Simulation summary

Rh4InBi12 (space group Im-3); r²SCAN+rVV10; ΔE$_f$ -0.17 eV atom⁻¹
ordered W$_{0.5}$Mo$_{0.5}$SeS (space group P$\bar{6}$m2); r²SCAN+rVV10; ΔE$_f$ -0.79 eV atom⁻¹
Ru$_2$V$_2$Ge (space group R$\bar{3}$m); r2SCAN meta-GGA; ΔE$_f$ -0.41 eV atom⁻¹
Mn$_3$O$_2$F$_4$ (space group C2); r²SCAN+U; ΔE$_f$ -2.53 eV atom⁻¹